DFT results

Task: estimate the r²SCAN result for Mg4NiRh5 (#123).
Answer: imaginary part of the interband dielectric function at 3 eV 10 and imaginary part of the interband dielectric function at 5 eV 5.3

Q: What does r²SCAN shifted to the HSE06 gap give for B8O (#11)?
A: The direct absorption onset at α = 1 μm⁻¹ is 3.78 eV, the calculated energy difference ΔE (absorption onset minus band gap) is 0.38 eV, the direct absorption onset at α = 10 μm⁻¹ is 4.68 eV, the 589 nm absorption coefficient due to k-conserving transitions is 0.00 per μm and the ideal solar conversion efficiency of a 0.5 micron thick PV cell without phonon-assisted absorption is 0.4 %.

Task: estimate the r²SCAN result for Ca2Ni3Sn (#166).
Answer: Ni 3d electron count per atom (filled states) 9.0, DOS-weighted average of E − EF over occupied Ni 3d states -1.60 eV, Sn 5s electron count per atom (filled states) 1.5, DOS-weighted average of E − EF over occupied Sn 5s states -8.25 eV, Sn 5p electron count per atom (filled states) 3.6 and DOS-weighted average of E − EF over occupied Sn 5p states -3.31 eV

Q: What does r²SCAN give for SrZnIn3 (#63)?
A: The elastic stiffness constant C44 is 28.9 GPa, the elastic stiffness constant C55 is 22.3 GPa and the elastic stiffness constant C66 is 28.5 GPa.